[DFT (PBEsol)] α-cristobalite SiO2(101) with 4.9 single silanols per nm², band of the O-H stretch of hydrogen-bonded OH bonded to Si (one mode per cell) at the reacting site after the step Hf-O-H* + Ti(OMe)4 → Hf-O-Ti(OMe)3* + MeOH (earlier: HfCl4 binds at O-H and loses Cl as HCl, then H2O replaces the grafted group's Cl with OH, releasing HCl (three times)), 1.6 nm² cell (remark: not checked against measurements; the product may have lower forms; rough, from few k-points): per-cell infrared absorption intensity summed over x and y in the surface plane = 2400 km/mol
[rev-vdW-DF2] clean 2×1-reconstructed Si(001) surface, band of the symmetric Ge-H stretch of GeH2 bonded to two Ge (one mode per cell) at the reacting site after the step Ge2H6(g) → Ge2H5* + H* (at neighbouring atoms of two dimers in one row (bare Si and bare Ge)), slab model with a cell area of 2.4 nm² (remark: not checked against measurements; the product may have lower forms): integrated IR absorption intensity per cell, polarised along the surface normal = 32 km/mol